Computed values

WSTe (Pm, monoclinic), uniaxially strained by -1% along [010]
functional: r2SCAN+D3(BJ)
longest W–X distance (X = first-shell neighbor): 2.908 angstrom
average strain perpendicular to the loading direction: 0.308 %